Simulation summary

amorphous InGaZnO<sub>4</sub> generated with a cooling rate of 270 K/ps, O atom (bonded to 2 In and 1 Zn; 3.36 Å from the defect) at an O vacancy (charge 0; the missing O was bonded to 1 In, 1 Ga and 2 Zn; nearest metals Zn at 1.8 Å, Ga at 1.9 Å, In at 2.0 Å, Zn at 2.5 Å and Zn at 3.7 Å); HSE06 on r²SCAN geometries (remark: such values missed their lab check; a learned potential made the glass); ¹⁷O quadrupolar coupling constant C_Q 5.86 MHz
amorphous In-Ga-Zn oxide (In:Ga:Zn = 10:1:1), O atom (bonded to 3 In and 1 Ga; to 2 In and 1 Ga without the defect; 2.82 Å from the defect) at interstitial H (charge -1; as a hydroxyl; nearest metals Ga at 2.4 Å, In at 2.4 Å, Zn at 2.6 Å, In at 2.8 Å and In at 3.1 Å); r²SCAN (remark: such values missed their lab check; a learned potential made the glass; metals trap two of the electrons, and in HSE06 such forms are almost never as stable as charge +1; includes a lasting rearrangement of the glass); ¹⁷O quadrupolar coupling constant C_Q 2.70 MHz; EFG asymmetry parameter η 0.70